DFT results

| compound | case | method | remark | result |
|---|---|---|---|---|
| amorphous In-Ga-Zn-O (In:Ga:Zn = 1:1:2) | O atom (neighbours Ga at 1.85 Å (which has 3 O), Ga at 1.86 Å (4 O), Zn at 1.97 Å (4 O); 3.17 Å from the defect) at an O vacancy (charge +1; the missing O was bonded to 1 Ga and 2 Zn; nearest metals Ga at 1.9 Å, Zn at 2.1 Å, Zn at 2.5 Å, Zn at 3.2 Å and Ga at 3.3 Å) | LAK on r²SCAN geometries | a learned potential made the glass; this form is never the stable one in HSE06 | site-projected s spin magnetisation (PAW sphere) 0.005 electrons; p component of the local spin magnetization in the PAW sphere 0.056 electrons |
| glassy InGaZnO4 | Zn atom (neighbours O at 1.92 and 2.00 Å; H at 1.62 and 1.67 Å; nearest metal Ga at 3.01 Å; 1.62 Å from the defect) at an O vacancy holding two H (charge +1; as two H on metals; the missing O was bonded to 1 Ga and 2 Zn; nearest metals Zn at 1.7 Å, Zn at 2.6 Å, Ga at 3.5 Å, Zn at 3.5 Å and Zn at 3.5 Å) | LAK on r²SCAN geometries | a learned potential made the glass; this form is never the stable one in HSE06 | site-projected s spin magnetisation (PAW sphere) -0.019 electrons; p component of the local spin magnetization in the PAW sphere 0.041 electrons; d contribution to the atomic spin moment inside the PAW sphere 0.057 electrons |
| amorphous In-Ga-Zn-O (In:Ga:Zn = 1:3:6) | Ga atom (neighbours O at 1.90, 1.93, 1.97, 2.00 and 2.13 Å; H at 1.78 Å; nearest metal Ga at 2.75 Å; 1.78 Å from the defect) at interstitial H (charge 0; as H on metal; nearest metals Ga at 1.8 Å, Ga at 2.5 Å, Zn at 2.7 Å, Zn at 3.1 Å and Zn at 3.3 Å) | HSE06 on r²SCAN geometries | a learned potential made the glass; this form is never the stable one in HSE06 | site-projected s spin magnetisation (PAW sphere) -0.015 electrons; p component of the local spin magnetization in the PAW sphere 0.004 electrons; d contribution to the atomic spin moment inside the PAW sphere 0.035 electrons |
| amorphous indium-gallium oxide (1:5 In:Ga) | O atom (neighbours Ga at 1.81 Å (which has 3 O), Ga at 2.07 Å (5 O), In at 2.29 Å (6 O); 2.25 Å from the defect) at an O vacancy (charge +1; the missing O was bonded to 3 Ga; nearest metals Ga at 1.2 Å, Ga at 1.8 Å, Ga at 3.3 Å, Ga at 3.6 Å and Ga at 3.6 Å) | LAK on r²SCAN geometries | a learned potential made the glass; this form is never the stable one in HSE06 | site-projected s spin magnetisation (PAW sphere) 0.004 electrons; p component of the local spin magnetization in the PAW sphere 0.050 electrons |
| amorphous indium-gallium oxide (1:2 In:Ga) | O atom (neighbours Ga at 1.82 Å (which has 3 O), In at 2.13 Å (6 O), In at 2.13 Å (5 O); 2.86 Å from the defect) at an O vacancy (charge +1; the missing O was bonded to 2 In and 1 Ga; nearest metals Ga at 1.7 Å, In at 2.0 Å, In at 2.3 Å, Ga at 3.4 Å and Ga at 3.4 Å) | LAK on r²SCAN geometries | a learned potential made the glass; this form is never the stable one in HSE06 | site-projected s spin magnetisation (PAW sphere) 0.007 electrons; p component of the local spin magnetization in the PAW sphere 0.061 electrons |
| glassy Ga2O3 | H atom (neighbours Ga at 1.77 Å (which has 4 O), Ga at 1.94 Å (4 O); nearest O at 1.54 and 2.28 Å) at interstitial H (charge 0; as H on metal; nearest metals Ga at 1.8 Å, Ga at 1.9 Å, Ga at 2.4 Å, Ga at 2.9 Å and Ga at 3.0 Å) | LAK on r²SCAN geometries | a learned potential made the glass; the structure isn't a minimum in HSE06; this form is never the stable one in HSE06 | site-projected s spin magnetisation (PAW sphere) 0.217 electrons |
| amorphous In-Ga-Zn-O (In:Ga:Zn = 1:3:2) | O atom (neighbours Ga at 1.89 Å (which has 3 O), Ga at 1.91 Å (4 O), In at 2.18 Å (6 O), Zn at 2.45 Å (5 O); 3.21 Å from the defect) at an O vacancy holding one H (charge 0; as H on metal; the missing O was bonded to 3 Ga; nearest metals Ga at 1.9 Å, Ga at 1.9 Å, Ga at 2.0 Å, Ga at 3.3 Å and Ga at 3.3 Å) | r2SCAN | a learned potential made the glass; it may ionize in a larger cell; this form is never the stable one in HSE06 | site-projected s spin magnetisation (PAW sphere) 0.010 electrons; p component of the local spin magnetization in the PAW sphere 0.052 electrons |
| amorphous indium-zinc oxide (1:1 In:Zn) | In atom (neighbours O at 2.12, 2.15, 2.19, 2.26 and 2.32 Å; nearest metal Zn at 3.04 Å; 2.18 Å from the defect) with the most spin in its sphere at an O vacancy (charge +1; the missing O was bonded to 2 In and 3 Zn; nearest metals Zn at 1.9 Å, In at 2.2 Å, Zn at 2.4 Å, Zn at 2.6 Å and In at 2.6 Å) | HSE06 on r²SCAN geometries | a learned potential made the glass; it may ionize in a larger cell; this form is never the stable one in HSE06 | site-projected s spin magnetisation (PAW sphere) 0.069 electrons; p component of the local spin magnetization in the PAW sphere 0.050 electrons; d contribution to the atomic spin moment inside the PAW sphere 0.010 electrons |
| amorphous In-Ga-Zn-O (In:Ga:Zn = 2:1:1) | O atom (neighbours Zn at 1.95 Å (which has 4 O), In at 2.27 Å (4 O), In at 2.30 Å (6 O), In at 2.35 Å (6 O); 3.31 Å from the defect) at an O vacancy (charge +1; the missing O was bonded to 2 In and 1 Ga; nearest metals In at 2.0 Å, In at 2.1 Å, Ga at 2.8 Å, Zn at 3.7 Å and Ga at 3.8 Å) | LAK on r²SCAN geometries | a learned potential made the glass; this form is never the stable one in HSE06 | site-projected s spin magnetisation (PAW sphere) 0.005 electrons; p component of the local spin magnetization in the PAW sphere 0.057 electrons |